Relaxed structures from a DFT study of Be on Ga's site next to O on As's site in GaAs (F-43m)

They can include metastable forms, forms that only their symmetry keeps from distorting, and reference structures, such as a clean host or a free molecule. Many lattices were held, and may come from another functional. Learned potentials proposed many of the starting structures, and made any amorphous part.

A supercell with the defect (107 As, 1 Be, 107 Ga and 1 O atoms, charge -1, net moment 1 μB), relaxed in HSE06:
216
Lattice="0 0 -17.0037 17.0042 0 0 0 -17.0043 0" pbc="T T T"
Ga 2.813 -14.202 -16.998
Ga 14.144 -14.144 -16.986
Ga 0.002 -11.337 -17.001
Ga 0.054 -5.624 -16.96
Ga 14.202 -2.814 -16.998
Ga 5.624 -0.054 -16.96
Ga 11.337 -0.002 -17.001
As 1.517 -4.052 -15.817
As 4.051 -1.517 -15.817
As 1.393 -15.591 -15.578
As 7.069 -15.606 -15.595
As 12.741 -15.58 -15.577
As 4.243 -12.771 -15.597
As 9.903 -12.752 -15.591
As 15.58 -12.741 -15.577
As 1.418 -9.915 -15.59
As 7.071 -9.913 -15.596
As 12.751 -9.903 -15.591
As 4.238 -7.058 -15.605
As 9.912 -7.071 -15.596
As 15.605 -7.07 -15.595
As 7.058 -4.238 -15.605
As 12.771 -4.243 -15.597
As 9.915 -1.418 -15.59
As 15.592 -1.393 -15.579
Ga 2.791 -5.548 -14.3
Ga 0.054 -2.857 -14.254
Ga 5.548 -2.792 -14.3
Ga 2.857 -0.053 -14.253
Ga 14.167 -16.995 -14.164
Ga 5.662 -14.184 -14.174
Ga 11.321 -14.167 -14.164
Ga 16.995 -14.167 -14.163
Ga 2.831 -11.342 -14.18
Ga 8.489 -11.331 -14.174
Ga 14.167 -11.321 -14.164
Ga 0.006 -8.488 -14.172
Ga 5.649 -8.483 -14.187
Ga 11.33 -8.489 -14.174
Ga 14.184 -5.662 -14.174
Ga 8.483 -5.649 -14.187
Ga 11.343 -2.831 -14.18
Ga 8.488 -0.007 -14.171
As 4.233 -15.615 -12.788
As 7.074 -12.756 -12.757
As 4.245 -9.916 -12.767
As 9.916 -9.916 -12.757
As 7.079 -7.079 -12.767
As 12.756 -7.074 -12.757
As 1.432 -7.027 -12.814
As 4.233 -4.233 -12.798
As 9.916 -4.245 -12.767
As 15.615 -4.233 -12.789
As 1.417 -1.417 -12.788
As 7.027 -1.433 -12.815
As 9.906 -15.592 -12.748
As 15.581 -15.581 -12.742
As 12.75 -12.75 -12.75
As 1.414 -12.747 -12.749
As 15.592 -9.906 -12.748
As 12.748 -1.414 -12.749
Ga 2.832 -14.191 -11.357
Ga 2.825 -8.475 -11.373
Ga 0.006 -5.66 -11.36
Ga 5.651 -5.651 -11.37
Ga 2.827 -2.827 -11.364
Ga 8.475 -2.825 -11.373
Ga 14.191 -2.832 -11.357
Ga 0.011 -0.011 -11.354
Ga 5.659 -0.006 -11.36
Ga 8.49 -14.173 -11.332
Ga 14.168 -14.168 -11.324
Ga 0.002 -11.328 -11.326
Ga 5.657 -11.337 -11.341
Ga 11.332 -11.333 -11.335
Ga 8.496 -8.496 -11.345
Ga 14.172 -8.49 -11.332
Ga 11.337 -5.657 -11.341
Ga 11.328 -0.003 -11.326
As 1.418 -15.596 -9.923
As 7.071 -15.599 -9.921
As 12.753 -15.593 -9.905
As 4.243 -12.769 -9.928
As 9.917 -12.756 -9.918
As 15.593 -12.753 -9.905
As 1.426 -9.905 -9.917
As 7.084 -9.922 -9.925
As 12.756 -9.917 -9.918
As 4.251 -7.081 -9.939
As 9.922 -7.084 -9.925
As 15.598 -7.071 -9.921
As 7.081 -4.251 -9.939
As 1.421 -4.248 -9.932
As 12.769 -4.243 -9.928
As 4.248 -1.421 -9.932
As 9.905 -1.426 -9.918
As 15.596 -1.418 -9.923
Ga 0.008 -14.182 -8.493
Ga 5.655 -14.182 -8.496
Ga 11.333 -14.174 -8.493
Ga 2.83 -11.361 -8.492
Ga 8.499 -11.34 -8.502
Ga 14.173 -11.333 -8.493
Ga 0.007 -8.49 -8.495
Ga 5.664 -8.505 -8.513
Ga 11.339 -8.499 -8.501
Ga 2.835 -5.669 -8.516
Ga 8.505 -5.664 -8.513
Ga 14.182 -5.655 -8.496
Ga 0.014 -2.832 -8.503
Ga 5.669 -2.836 -8.515
Ga 11.36 -2.83 -8.493
Ga 2.832 -0.014 -8.504
Ga 8.49 -0.007 -8.495
Ga 14.182 -0.008 -8.493
As 4.241 -15.606 -7.07
As 9.916 -15.597 -7.078
As 15.601 -15.601 -7.07
As 7.081 -12.765 -7.085
As 12.756 -12.756 -7.079
As 4.25 -9.932 -7.088
As 9.923 -9.923 -7.086
As 15.597 -9.916 -7.078
As 1.424 -7.07 -7.073
As 7.093 -7.093 -7.098
As 12.764 -7.081 -7.085
As 4.267 -4.267 -7.104
As 9.931 -4.251 -7.088
As 15.605 -4.241 -7.07
As 1.425 -1.426 -7.074
As 7.07 -1.425 -7.072
As 1.428 -12.798 -7.045
As 12.798 -1.428 -7.045
Ga 8.493 -14.181 -5.658
Ga 14.177 -14.178 -5.663
Ga 5.661 -11.355 -5.663
Ga 0.006 -11.347 -5.663
Ga 11.338 -11.339 -5.661
Ga 2.839 -8.507 -5.668
Ga 8.508 -8.508 -5.668
Ga 14.181 -8.493 -5.658
Ga 5.68 -5.68 -5.673
Ga 11.355 -5.661 -5.663
Ga 2.858 -2.859 -5.679
Ga 8.507 -2.839 -5.668
Ga 11.347 -0.006 -5.663
Ga 2.824 -14.252 -5.59
Ga 0.015 -5.646 -5.641
Ga 14.252 -2.824 -5.59
Ga 0.01 -0.011 -5.637
Ga 5.646 -0.015 -5.641
As 7.087 -9.934 -4.253
As 4.266 -7.1 -4.259
As 9.934 -7.087 -4.253
As 7.1 -4.267 -4.259
As 7.074 -15.604 -4.24
As 12.769 -15.601 -4.244
As 4.24 -12.778 -4.236
As 9.92 -12.765 -4.247
As 15.601 -12.769 -4.244
As 1.419 -9.922 -4.25
As 12.765 -9.92 -4.247
As 15.604 -7.074 -4.24
As 1.468 -4.25 -4.226
As 12.778 -4.24 -4.236
As 4.25 -1.468 -4.226
As 9.922 -1.419 -4.25
As 1.431 -15.72 -4.123
As 15.72 -1.432 -4.123
Ga 0 -14.2 -2.816
Ga 5.601 -14.247 -2.819
Ga 11.342 -14.181 -2.829
Ga 8.488 -11.36 -2.828
Ga 2.829 -11.344 -2.825
Ga 14.181 -11.342 -2.829
Ga 0.019 -8.494 -2.823
Ga 5.676 -8.509 -2.835
Ga 11.359 -8.488 -2.828
Ga 2.902 -5.66 -2.814
Ga 8.509 -5.676 -2.835
Ga 14.247 -5.601 -2.819
Ga 5.66 -2.902 -2.814
Ga 11.344 -2.83 -2.826
Ga 8.494 -0.019 -2.823
Ga 14.2 0 -2.816
Ga 0.324 -2.739 -2.656
Ga 2.739 -0.323 -2.657
O 1.85 -1.85 -1.685
As 4.166 -15.703 -1.397
As 9.916 -15.593 -1.417
As 15.558 -15.558 -1.39
As 1.414 -12.764 -1.412
As 7.047 -12.794 -1.423
As 12.734 -12.734 -1.415
As 4.25 -9.921 -1.419
As 9.902 -9.903 -1.422
As 15.592 -9.917 -1.417
As 1.426 -7.065 -1.422
As 7.059 -7.059 -1.42
As 12.794 -7.047 -1.423
As 9.921 -4.25 -1.419
As 4.159 -4.159 -1.37
As 15.703 -4.167 -1.397
As 7.065 -1.426 -1.422
As 12.764 -1.414 -1.413
Be 2.636 -2.636 -0.502
Ga 8.487 -14.184 -0.001
Ga 5.659 -11.347 -0.003
Ga 11.318 -11.318 0.001
Ga 2.832 -8.49 -0.009
Ga 8.48 -8.48 -0.008
Ga 14.184 -8.487 -0.001
Ga 11.347 -5.659 -0.003
Ga 5.61 -5.61 -0.038
Ga 8.49 -2.832 -0.009
Ga 0.008 -0.007 -0.036
